DFT results

PET-OMAD-S (machine-learned potential) predicts that K$_{4}$LiCuAsP (space group Cm) has a VRH shear modulus G of 12.03 GPa, a polycrystalline Young's modulus (Hill) of 29.91 GPa, a Poisson's ratio ν$_{H}$ in the Hill approximation of 0.243, a longitudinal wave velocity of the polycrystalline aggregate of 3.740 km/s, a transverse elastic wave velocity in the polycrystal of 2.180 km/s and an elastic-constant Debye temperature T$_{D}$ of 239.2 K.
PBEsol+D3(BJ) gives C32H26N2O4 (space group P-1) an enthalpy of formation of -0.15 eV atom⁻¹.
DFT-PBEsol gives CrRu6Sn (space group P4/mmm) a density ρ of 11.63 g/cm³, a nearest-neighbor distance averaged over all atoms of 2.620 Å, a lattice parameter along the a axis of 3.806 Å, a lattice constant c of 7.661 Å and a mean bond length between the Ru site and its 12 nearest neighbours of 2.698 Å.
mBEEF gives TiNi4Ge5 (space group P4/mmm) (remark: doubtful: it includes the strain energy of another functional's geometry) an enthalpy of formation of -0.19 eV atom⁻¹.
SevenNet-0 (machine-learned potential) gives Hf2GeSiO8 (space group I-4) an incompressibility of 226 GPa.
DFT-HSE06 gives SrAg$_{2}$GeS$_{2}$Se$_{2}$ (space group P1) (-1% biaxial strain in the (010) plane) a volume per atom of 24.4 Å³ per atom.
DFT-PBEsol predicts that ordered Cd$_{0.25}$Hg$_{0.75}$Te (space group R3m) has a volume per atom of 34.5 Å³ per atom.
DFT-r2SCAN gives TlCdSbBr6 (space group P312) a computed E$_{g}$ (direct) of 2.983 eV.
LDA+SOC gives CsInZnSe$_{2}$ (space group Cmme) an enthalpy of formation of -0.62 eV atom⁻¹.
DFT-PBEsol gives Hf$_{3}$Nb$_{3}$Ge$_{2}$Si (space group P-62m) a reflectance at 589 nm of 57.10 %, a real part of the complex refractive index at 589 nm of 3.618, a real part of the complex refractive index at 193 nm of 1.811 and an absorption index k at 193 nm of 1.802.
PET-OMat-S (machine-learned potential) gives Nb$_{2}$MoNi (space group P4/mmm) an elastic tensor component C$_{44}$ of 42.91 GPa, a Poisson's ratio ν$_{H}$ in the Hill approximation of 0.369, a longitudinal wave velocity of the polycrystalline aggregate of 5.417 km/s, a transverse elastic wave velocity in the polycrystal of 2.467 km/s and an elastic-constant Debye temperature T$_{D}$ of 329.7 K.
DFT-r2SCAN predicts that SrPd$_{4}$O$_{8}$ (space group R-3m) (remark: doubtful: the average over energy may be far from the value at the Fermi level itself, and can even change the other way) has a mean density of states in a window of roughly ±0.4 eV centred on E$_{F}$ of 0.789 states/eV per atom.
TM gives TiCu$_{2}$Al$_{4}$ (space group R-3m) (remark: doubtful: it includes the strain energy of another functional's geometry) an enthalpy of formation of -0.23 eV atom⁻¹.
DFT-r2SCAN predicts that AgCuAlInS4 (space group I-4) has an elastic tensor component C$_{33}$ of 91.23 GPa, an elastic tensor component C$_{44}$ of 32.22 GPa, a Poisson's ratio ν$_{H}$ in the Hill approximation of 0.352, a longitudinal wave velocity of the polycrystalline aggregate of 4.961 km/s, a transverse elastic wave velocity in the polycrystal of 2.372 km/s and an elastic-constant Debye temperature T$_{D}$ of 287.3 K.
DFT-PBEsol gives WS$_{3}$ (space group P-42$_{1}$m) a density ρ of 4.644 g/cm³, a nearest-neighbor distance averaged over all atoms of 2.228 Å, a lattice parameter along the a axis of 9.219 Å, a lattice constant c of 4.713 Å and a mean radius of the first coordination shell around the sulfur site of 2.302 Å.
GLLB-SC predicts that C$_{2}$F$_{6}$Se (space group P2$_{1}$/m) (at 3 GPa) has a computed band gap E$_{g}$ of 4.76 eV.